DFT results

Crystal & Case & Functional & Remark & Length of the shortest aluminum–nickel bond [Å] & Maximum Al–Ni bond length [Å] & Shortest Al–Al bond length [Å] & Maximum Al–Al bond length [Å] & Distance from surface Al to the bonded S atom of the adsorbate [Å] \\
\hline
bare NiAl(110) & surface Al atom (bonded to 6 Ni and 4 Al, and to S of the adsorbate; level with the adsorbate-free surface's top heavy atom; one of 2 alike) beside reacted COS (split into CO (on Ni) and S (on Al and Ni)), coverage 1.08 per nm² & r²SCAN+rVV10 & other products may be lower & 2.46 & 2.56 & 2.88 & 2.97 & 2.47 \\